- Si(111):Cl (1 Cl per top Si), etch step (*Si)3SiCl + H2O(g) → (*Si)2SiCl(OH) + *SiH (H2O breaking the Si-Si back bond), computational cell spanning 1.15 nm² in the surface plane: r2SCAN+rVV10 (remark: its k-points omit Γ, so the gap may be too wide) calculated E_gap (thin slab, incl. surface states, before reaction) 1.32 eV, calculated band gap of the thin slab with adsorbed products, including surface states 1.42 eV
- a-SiBCN containing 8 at.% H (Si₂₈B₂₄N₅₄C₈H₁₀ cell), reaction Si-N + HBr → Si-Br + H-N of one molecule with one Si-N bond, at one 1.77 Å bond picked for a low transition state and for a low product, with the attacked Si bonded to 3 N and 1 C, and the leaving N to 1 H, 1 B and 1 Si at angles of 108° and 146° to the bond: r2SCAN on r2SCAN+rVV10 geometries (remark: the same calculation in r2SCAN+rVV10 missed its lab check on reaction energies; the glass is a bond-switching model; other bonds change too; this glass's gap and easiest reactions may be those of defects; the molecule splits at another bond first) energy of the product minus that of the free molecule plus the empty glass -0.93 eV
- gaseous HMe-amd, name: N,N'-dimethylacetamidine: G0W0@ωB97X-D3(BJ)//ωB97X-D3(BJ) electron binding energy of occupied level 1, numbered downward from the highest with degenerate levels taken together 8.5 eV, electron binding energy of occupied level 2, numbered downward from the highest with degenerate levels taken together 9.1 eV, electron binding energy of occupied level 3, numbered downward from the highest with degenerate levels taken together 11.4 eV, electron binding energy of occupied level 4, numbered downward from the highest with degenerate levels taken together 13.3 eV, electron binding energy of occupied level 5, numbered downward from the highest with degenerate levels taken together 13.8 eV, electron binding energy of occupied level 6, numbered downward from the highest with degenerate levels taken together 14.1 eV
- amorphous oxide of In and Ga in the atomic ratio 2:1, O atom (bonded to 3 In and 1 Ga; 3.03 Å from the defect) at an O vacancy holding two H (charge +2; as one H on metal and a hydroxyl; the missing O was bonded to 2 In and 2 Ga; nearest metals Ga at 1.8 Å, Ga at 1.9 Å, In at 2.7 Å, In at 3.2 Å and Ga at 3.5 Å): r2SCAN meta-GGA (remark: such values missed their lab check; a learned potential made the glass; includes a lasting rearrangement of the glass) electric quadrupole coupling constant C_Q of the O-17 nucleus 1.38 MHz, asymmetry parameter η of the electric field gradient tensor 0.32
- amorphous oxide of In and Zn in the atomic ratio 1:2, O atom (bonded to 2 In and 2 Zn; 3.06 Å from the defect) at an O vacancy (charge 0; the missing O was bonded to 2 In and 2 Zn; nearest metals Zn at 2.1 Å, Zn at 2.2 Å, In at 2.3 Å, In at 2.6 Å and Zn at 3.3 Å): LAK on r2SCAN geometries (remark: such values missed their lab check; a learned potential made the glass) electric quadrupole coupling constant C_Q of the O-17 nucleus -1.59 MHz
- bare (110)-oriented surface of rutile-structured SnO₂, C atom (in C5H7O2; bonded to H and 2 C) of reacted acetylacetone (enol) (split into C5H7O2 (on Sn) and H (on O)), coverage = 0.78/nm2: HSE06 ΔSCF on r2SCAN+rVV10 geometries (remark: not checked against measurements; other products may be lower) C 1s core-level shift (CLS) referenced to the C with H and 2 C as bonded neighbors in an isolated Hacac molecule 0.11 eV
- wurtzite zinc monoxide (P6₃mc, hexagonal), Au diffusing interstitially, path: the lowest for long-range travel, charge +1: r2SCAN meta-GGA (remark: a rival form or path lies close; not checked against measurements) pressure derivative of the migration barrier, dE_m/dP -0.2 Å^3, biaxial strain sensitivity of the activation energy for migration, (001) plane, tension positive -44 meV/%, min. dE_m/dε over orientations (uniaxial stress ∥ [100], tensile ε > 0) -25 meV/%, highest change in migration barrier per unit tensile strain over all orientations, uniaxial stress along [100] 0 meV/%
- C (Fd-3m), Ag on C's site, net spin 3 μB at charge 0 and 2 μB at charge -1: HISS (remark: the spin is unsure; such values missed their lab check) vertical emission energy for radiative capture of an electron by the defect in charge state 0 2.14 eV, vertical electron photoionization energy of the defect in charge state -1 2.38 eV, vertical PL energy, valence band hole captured by the defect at q = -1 3.63 eV, vertical photoionization energy for hole emission from charge state 0 3.88 eV
- cubic gallium monophosphide (F-43m, cubic), shear plane (111), shear direction [11-2], remaining stresses zero: RPBE true stress in shear at 42% strain 6.95 GPa, true stress in shear at 45.5% strain 6.81 GPa
- Co(EtCp)2 adsorbed on Si-terminated CoSi2(111) precovered with 5.4 Cl per nm², 1.49 nm² of surface per periodic cell: rev-vdW-DF2 (remark: includes a transfer of charge that depends on the cell, and is probably overstated) max. C-C bond length (adsorbate) 1.53 Å, longest Co-C bond length in the adsorbate 2.06 Å
- reaction of TaI₅ with HBr to form TaBrI₄ and HI in the gas phase: ωB97X-D3(BJ) activation entropy ΔS‡ at 298 K and 1 bar for the singlet pathway from isolated reactants -146.5 J/(mol K), ΔZPE‡ (singlet, relative to separated reactants) -4.9 kJ mol⁻¹
- amorphous oxide of In and Zn in the atomic ratio 1:1, O atom (bonded to 2 In and 1 Zn at 1.94 to 2.13 Å), quenched, defect-free, sample ID 7: r2SCAN meta-GGA (remark: such values missed their lab check; a learned potential made the glass; the sign means little, as η is near 1) electric quadrupole coupling constant C_Q of the O-17 nucleus 3.09 MHz, asymmetry parameter η of the electric field gradient tensor 0.94